Simulation summary

We ran GGA-PBEsol on Pb in bcc Mo at the Σ = 3 symmetric tilt boundary, GB plane (112), rotation axis [1-10] (one segregated atom for every 0.73 nm² of boundary) (remark: the same calculation in r2SCAN missed its lab check) and found that its minimum segregation energy over all sites, relative to a substitutional site in bulk Mo (negative if bound) is -0.37 eV.
When an O atom (bonded to 2 Ga and 1 Zn at 1.83 to 2.07 Å) in non-crystalline In–Ga–Zn oxide with [In]:[Ga]:[Zn] = 1:3:6 (non-defective cell, melt-quench realization 6) is calculated with LAK on r²SCAN geometries (remark: such values missed their lab check; a learned potential made the glass), the ¹⁷O quadrupolar coupling constant C_Q is 5.46 MHz.
When Mn migration by the interstitial mechanism in Ta5N6 (P63/mcm) is calculated with r²SCAN, the Bader charge of Mn in the lowest-energy configuration is 1.35 e, the μ(Mn) in the lowest-energy state is 4.04 μB, the relaxation volume in the lowest-energy state is 6.0 Å^3 and the closest Mn-N contact in the lowest-energy structure is 2.17 Å.
When an N atom (in C8H24N4Ta; bonded to 2 C and Ta; N-C 1.44 to 1.45 Å, N-Ta 2.04 Å; one of 2 alike) of reacted Ta(NMe2)5 (split into C8H24FN4Ta (with F from the slab, with no bond to the surface) and C2H6N (on Si)) on Si(100)-(2×1) with the dangling bond of every dimer atom saturated by one F (at a coverage of 0.85/nm²) is calculated with HSE06 ΔSCF on r²SCAN+rVV10 geometries (remark: its lab check passed, but had no case like this; other products may be lower), the N 1s binding energy (referenced to the vacuum level of the adsorbate-free surface, calibrated to one measured line) is 403.17 eV.
We ran optB88-vdW//rev-vdW-DF2 on NO adsorbed on the Ru(0001) surface with 2.5 preadsorbed acetylacetonate ligands per nm² (1.59 nm² cell, acac: acetylacetonate) (remark: the same calculation in rev-vdW-DF2 missed its lab check on clean surfaces; the clean surface's cell may differ in width) and found that its change in E<sub>ads</sub> with respect to the pristine surface (positive = less strongly bound) is 0.00 eV.
When an α-In2Se3-type monolayer of Al2SSe2 (Se-Al-S-Al-Se from the bottom) (uniform polarization reversal at fixed lattice) is calculated with LDA (remark: not checked against measurements), the switching energy barrier is 122.72 meV per 5-atom cell.
When the ligand transfer F* + AlF(CH3)2 → CH3* + AlF2(CH3), which hands CH3 to a top Zn atom (originally bonded to 4 F and 1 O) on fluorinated wurtzite ZnO(10-10), with 11.9 F per nm² (1.34 nm² cell) is calculated with RPBE//r²SCAN+rVV10 (remark: r2SCAN+rVV10 missed its lab check on barriers; a higher saddle may lie on the way; a more strongly bound state lies off this path; the surface is metastable, as it has a lower form), the maximum energy climb along the path through desorption, from any state to a later one is 0.87 eV.
When a lattice F atom given an initial recoil energy in aluminium trifluoride (α-AlF<sub>3</sub> lattice, atom bound to 2 Al, 176-atom simulation cell, 0 K, knock-on along [-0.81 -0.19 1 0.1], 79° from the nearest bond direction, trajectory line passing 0.8 Å from the F atom 3.3 Å in front) is calculated with r²SCAN molecular dynamics, the maximum excursion d<sub>max</sub> of the primary knock-on atom (PKA) following a recoil of 11.9 eV is 1.95 Å, the maximum excursion d<sub>max</sub> of the primary knock-on atom (PKA) following a recoil of 14.3 eV is 2.09 Å, the maximum excursion d<sub>max</sub> of the primary knock-on atom (PKA) following a recoil of 17.2 eV is 2.22 Å, the maximum excursion d<sub>max</sub> of the primary knock-on atom (PKA) following a recoil of 20.6 eV is 2.37 Å, the maximum excursion d<sub>max</sub> of the primary knock-on atom (PKA) following a recoil of 24.8 eV is 2.63 Å and the maximum excursion d<sub>max</sub> of the primary knock-on atom (PKA) following a recoil of 29.7 eV is 2.71 Å.
When gaseous Ru(CO)4(N2) (name: tetracarbonyl(dinitrogen)ruthenium) is calculated with binary-encounter-Bethe (BEB) theory on G0W0 levels//ωB97X-D3(BJ) (remark: not checked against measurements), the σ<sub>ion</sub> (total, electron impact, 10 eV) is 0.516 Å², the σ<sub>ion</sub> (total, electron impact, 12 eV) is 1.40 Å², the σ<sub>ion</sub> (total, electron impact, 15 eV) is 2.61 Å², the σ<sub>ion</sub> (total, electron impact, 20 eV) is 6.08 Å², the σ<sub>ion</sub> (total, electron impact, 30 eV) is 12.4 Å² and the σ<sub>ion</sub> (total, electron impact, 50 eV) is 18.3 Å².
We ran LAK on r²SCAN geometries on a Zn atom (bonded to 5 O at 1.99 to 2.29 Å) in amorphous In-Zn oxide (In:Zn = 1:2) (defect-free, quenched sample 6) (remark: such values missed their lab check; a learned potential made the glass; the sign means little, as η is near 1) and found that its ⁶⁷Zn NMR quadrupolar coupling parameter C_Q is 12.9 MHz.
When BF3 adsorbed on bare Cu(100) (coverage 0.99 per nm², intact) is calculated with r²SCAN+rVV10, the Q<sub>Bader</sub>(adsorbate), net is -0.07 e and the adsorption-induced work function change is -0.08 eV.
We ran PBEsol ΔSCF on r²SCAN+rVV10 geometries on a surface Al atom (bonded to 8 Al, and to Cl of the adsorbate; 0.1 Å above the adsorbate-free surface's top heavy atom) beside reacted ClF3 (split into Cl (on Al) and 3 × F (on Al)) on bare Al(111) surface (at a coverage of 0.91/nm²) (remark: its lab check passed, but had no case like this; other products may be lower) and found that its Al 2p3/2 binding energy (referenced to the Fermi level, calibrated to one measured line) is 73.08 eV and its XPS chemical shift of Al 2p3/2 from the substrate component is 0.44 eV.
When the first intermediate of silicon nitride wet etching by H<sub>3</sub>PO<sub>4</sub> with H<sub>3</sub>O⁺, modelled as aqueous cleavage of the Si-N bond of the cluster Si(NHSiH<sub>3</sub>)(OH)<sub>2</sub>-NHSiH<sub>3</sub> (3 further explicit waters, etchant at 1 mol/L, its parts already together, associative path; at this point: adduct) is calculated with ωB97M-V/SMD//B3LYP-D4, the Si-N Wiberg bond order (bond to the leaving group) is 0.72, the central Si atomic charge (IAO) is 1.80 e and the IAO atomic charge on the departing N atom is -1.17 e.
We ran r²SCAN+rVV10 on the etch step HBr(g) → Br (on 1 Zr) + H (on 1 O) (HBr splitting its H-Br bond, starting over Zr and O) on fluorinated monoclinic ZrO2(001), with 7.5 bridging F per nm² (1.07 nm² slab model) (remark: not checked against measurements) and found that its energy change on forming the product from the separated reactants is -1.33 eV.
We ran HSE06 on interstitial Ge in BN (F-43m) (in the lowest form on its migration path) (remark: not checked against measurements) and found that its algebraically smallest eigenvalue of P<sub>ij</sub>, the elastic dipole tensor, in the 0 charge state (positive if the crystal expands) is 32.5 eV, its intermediate principal elastic dipole component, charge 0 (sign convention: positive = expansive) is 48.4 eV and its largest eigenvalue of the defect force-dipole tensor at charge 0 (positive when the defect expands the lattice) is 77.5 eV.
We ran r²SCAN+rVV10 on the O<sub>Te</sub> defect in Bi<sub>3</sub>SbTe<sub>6</sub> (R-3m) (ordered alloy, Wyckoff position 6c coordinated by 3 Bi atoms at 3.07 Å on average) and found that its oxygen Bader net charge at a total defect charge of 0 is -1.17 e.
We ran LC-ωPBE-D3(BJ)/SMD//B3LYP-D4 on the Si–H bond of SiH(GeH<sub>3</sub>)<sub>2</sub>–H, a SiGe cluster model, cleaved by OH⁻ with N(CH<sub>3</sub>)<sub>4</sub>⁺ in water (3 more waters included explicitly, 1 mol dm⁻³ etchant with its components already associated, proceeds associatively) (remark: this method missed its lab check) and found that its relative Gibbs energy of the pre-reactive complex (25 °C, separated reactants as zero) is 22.6 kJ mol⁻¹, its Gibbs energy of activation Δ‡G for TS1 measured from the isolated reactants (formation of the Si-O bond, 25 °C) is 50.9 kJ mol⁻¹, its ΔG(INT1, adduct) at 25 °C relative to separated reactants is 32.6 kJ mol⁻¹, its relative Gibbs energy ΔG of INT2 (bond cleaved, incoming group bound to the central atom, 25 °C, separated reactants as zero) is 56.1 kJ mol⁻¹ and its Gibbs free energy change from the separated reactants to the product complex at 25 °C is -51.8 kJ mol⁻¹.
We ran PBE0-D3(BJ)//ωB97X-D3(BJ) on the gas-phase dissociative electron attachment e⁻ + YCp2(SH) → YCp2 + SH⁻ (remark: not checked against measurements) and found that its thermochemical threshold at 0 K is 2.03 eV.
When O_i in a-In-Ga-Zn-O (In:Ga:Zn = 3:2:1) (where the defect of charge 0 is a peroxide species, first O coordinated to Ga at 1.88 Å and In at 2.26 Å, second to In at 2.10 and 2.24 Å) is calculated with HSE06 (remark: a learned potential made the glass; not checked against measurements, and a related check on crystals missed; a single hole may be bound too weakly; one site in one model), the (0/-) acceptor level below the conduction band is 0.20 eV, the (-/2-) double acceptor level below the conduction band is 1.52 eV, the (0/-) acceptor level above the valence band is 2.22 eV and the (-/2-) double acceptor level above the valence band is 0.89 eV.
When the etch step (*CH2)(*O)2SiF + H(g) → (*CH2)(*O)SiHF + *O• (H• breaking the Si-O back bond, from the Si side; CH2 in place of one of the site's O neighbours) on α-cristobalite SiO2(101) with 4.9 single silanols per nm² (1.63 nm² cell) is calculated with HSE06-D3(BJ)//r²SCAN+rVV10, the computed E<sub>g</sub> of the thin slab before reaction, surface states included is 7.74 eV, the energy of the highest occupied state of the initial slab, referenced to vacuum is -9.10 eV, the E<sub>LUMO</sub> (slab, before reaction, vs. vacuum) is -1.35 eV and the computed E<sub>gap</sub> (thin slab, incl. surface states, products adsorbed) is 2.87 eV.
We ran r²SCAN with HSE06 band edges on the O<sub>i</sub> defect in GaAl<sub>3</sub>P<sub>4</sub> (P-43m) (atomically ordered alloy) (remark: a lower state may be missing) and found that its (0/2-) transition level above the valence band is 1.64 eV and its (0/2-) transition level below the conduction band is 0.67 eV.
We ran r²SCAN on interfacial diffusion of Mg along the Ti-terminated Al(111)–TiN(111) coincidence boundary (domain-matched at 13:12 surface unit cells, 16.1° twist, TiN carrying strains of -1.7% and -1.7%) (remark: this method missed its lab check; an idealized interface) and found that its segregation energy, E<sub>seg</sub>, with respect to the most stable bulk site in Al (negative for attraction) is -0.15 eV.
When the reaction O-H* + Si2Cl6 → O-Si(SiCl3)Cl2* + HCl (first ligand exchange; SiCl3 = trichlorosilyl) on OH-terminated anatase TiO<sub>2</sub>(001) with 4.7 terminal OH groups per nm² (lateral cell area of 1.28 nm²) is calculated with r²SCAN+rVV10 (remark: other bonds change too), the ZPE contribution to the overall reaction energy, with reactants and products both at infinite separation is -0.09 eV.
When an O atom (neighbours Zn at 1.99 Å (which has 4 O), In at 2.09 Å (4 O), In at 2.18 Å (5 O), In at 2.30 Å (5 O); 2.65 Å from the defect) at an O vacancy holding one H (charge +1; as H on metal; the missing O was bonded to 4 In; nearest metals In at 1.9 Å, In at 2.4 Å, In at 2.4 Å, In at 2.8 Å and Zn at 3.5 Å) in amorphous InZnO_x (In/Zn = 2/1) is calculated with HSE06 ΔSCF on r²SCAN geometries (remark: not checked against measurements; a learned potential made the glass; without the cell's charged background, about 0.2 eV higher per unit of positive charge), the E<sub>B</sub>(O 1s) − ⟨E<sub>B</sub>(O 1s, defect-free film)⟩ is 0.20 eV.
When Mn on La's site in hexagonal La2O3 (P-3m1) (charge 0, spin 2, about C1 symmetry, nucleus: O with 3 La at 2.28 to 2.34 Å, 3.15 Å from the atom with the most spin) is calculated with DD-PBE0 on HSE06 geometries, the isotropic ¹⁷O hyperfine constant A<sub>iso</sub> is -1.59 MHz, the anisotropic ¹⁷O hyperfine coupling constant b (A∥ = a + 2b) is -0.76 MHz, the ¹⁷O quadrupole coupling constant is 1.08 MHz and the Voronoi spin population of the atom is 0.014 electrons.
We ran PBEsol on HSE06 geometries on Ti<sub>Hf</sub>–F<sub>O</sub> in hafnium zirconate (Pc) (polar orthorhombic phase, Hf and Zr in alternate (001) planes, charge +2, spin 1/2, on the O site with 1 Hf and 2 Zr at a mean 2.11 Å, about C1 symmetry, nucleus: Hf with 7 O at 2.11 to 2.22 Å, 2.16 Å from the atom with the most spin) and found that its Voronoi spin population of the atom is -0.005 electrons.
We ran HSE06 on r²SCAN geometries on an O atom (bonded to 2 Ga and 1 Zn; 2.42 Å from the defect) at an O vacancy with one H 2.4 Å away (charge -1; as H on metal; the missing O was bonded to 2 Ga and 1 Zn; the metals nearest to the vacant site are Ga at 1.5 Å, Zn at 1.7 Å, Ga at 2.1 Å, Ga at 2.6 Å and Ga at 2.9 Å) in amorphous GaZnO_x (Ga/Zn = 5/1) (remark: such values missed their lab check; a learned potential made the glass; metals trap two of the electrons) and found that its ¹⁷O quadrupolar coupling constant C_Q is 5.50 MHz.
We ran r²SCAN+rVV10 on GaN (10-10) slab with every top Ga bonded to one OH and every top N to one H, after swapping 6.1 OH/nm² for Br (A = 0.99 nm² per surface cell) and found that its ⟨q<sub>Bader</sub>⟩, added Br, CN_Ga = 1 is -0.54 e and its d(Br-Ga), mean for added Br bonded to 1 Ga is 2.313 Å.
When a C atom (bonded to 2 H, N and C) of intact adsorbed EtNH2 on clean NiAl(110) (at a coverage of 1.08/nm²) is calculated with PBEsol ΔSCF on r²SCAN+rVV10 geometries (remark: its lab check passed, but had no case like this; the hole is probably overscreened in this small cell), the C 1s binding energy (referenced to the Fermi level, calibrated to one measured line) is 286.26 eV.
We ran ωB97X-D3(BJ) on the product complex of the gas-phase reaction Zr(N(CH3)2)4 + C6H5OH → Zr(OC6H5)(N(CH3)2)3 + HN(CH3)2 (singlet; second reactant: a molecular model of a phenolic hydroxyl; surface modeled: an oxidised carbon mask, or a resist) and found that its relative entropy at 298 K and 1 bar (vs. separated reactants) is -195.0 J/(mol K) and its total Hirshfeld charge of the reactant 1 fragment is 0.19 e.
When a Si dangling bond (backed by three Si) (charge 0; spin moment 1 μB; 0.7 Å into the Si from the interface; nearest its centre are Si at 0.0 Å, Si at 2.3 Å and Si at 2.3 Å) in a stack of HfO<sub>2</sub> on (001) silicon is calculated with PBEsol on HSE06 geometries (remark: atoms' shifts narrowly missed their lab check; one small model of the interface), the defect-induced initial-state O 1s CLS of a single atom at 4.1 Å from the centre of the defect is -0.01 eV and the defect-induced initial-state Si 2p CLS of a single atom at 4.1 Å from the centre of the defect is 0.01 eV.
When the (243) facet of titanium(III) nitride (Fm-3m) (unreconstructed, vicinal to Ti-terminated (111), second-lowest-energy step-edge termination (PBEsol, midway chemical potentials), least-coordinated atom Ti with 2 neighbours, stoichiometric) is calculated with RPBE on rescaled PBEsol geometries (remark: not checked against measurements), the E<sub>vac</sub> − E<sub>F</sub> is 3.7 eV. As measured, TiN (Fm-3m) has a work function of 4.6 eV.